[DD-RSH-CAM] Ca2LiNSe (C2/m, #12): calculated band-gap energy = 2.09 eV
[RS-DDH] SrPb2Se3 (Immm): calculated band-gap energy = 1.71 eV
[LDA] TlNaS3 (Cm, #8), neutral V_Tl, simulation box of 30 atoms: calculated largest gap near EF = 0.974 eV, calculated occupied-unoccupied gap = 0.000 eV
[r²SCAN] TlO3Cl (R3m, #160): average electron effective mass = 0.64 m_e